Calculated properties

1. NiCoSnO5 (P-1): r2SCAN+U+rVV10 D_calc 5.73 g/cm^3, decomposition energy ΔEd (compound minus competing phases) 179 meV/atom
2. PmScSiO5 (C2/c): DFT (r2SCAN) D_calc 4.78 g/cm^3, decomposition energy ΔEd (compound minus competing phases) 14 meV/atom
3. manganese aluminum tin germanide Mn4AlSnGe (Cm): DFT (r2SCAN) D_calc 6.52 g/cm^3, decomposition energy ΔEd (compound minus competing phases) 81 meV/atom, atomization energy per atom 3.48 eV per atom, density of states at the Fermi level 0.50 per eV per atom
4. magnesium titanium selenide Mg3TiSe5 (C2/m): r2SCAN+rVV10 D_calc 4.40 g/cm^3, decomposition energy ΔEd (compound minus competing phases) 51 meV/atom, atomization energy per atom 4.02 eV per atom
5. chromium manganese arsenide Cr2MnAs2 (P4_2/nmc): r2SCAN+rVV10 D_calc 6.17 g/cm^3, atomization energy per atom 3.74 eV per atom, density of states at the Fermi level 0.24 per eV per atom
6. Ti3Nb2Mn6Zn intermetallic (P-3m1): DFT (r2SCAN) D_calc 6.77 g/cm^3, atomization energy per atom 4.04 eV per atom, density of states at the Fermi level 0.857 per eV per atom
7. scandium indium sulfide ScIn5S4 (Pm): r2SCAN+rVV10 D_calc 4.90 g/cm^3, decomposition energy ΔEd (compound minus competing phases) 41 meV/atom, atomization energy per atom 3.84 eV per atom, density of states at the Fermi level 0.11 per eV per atom
8. strontium lanthanum silicide Sr2LaSi (Pnma): DFT (r2SCAN) D_calc 3.75 g/cm^3, decomposition energy ΔEd (compound minus competing phases) 127 meV/atom, atomization energy per atom 3.34 eV per atom, density of states at the Fermi level 0.33 per eV per atom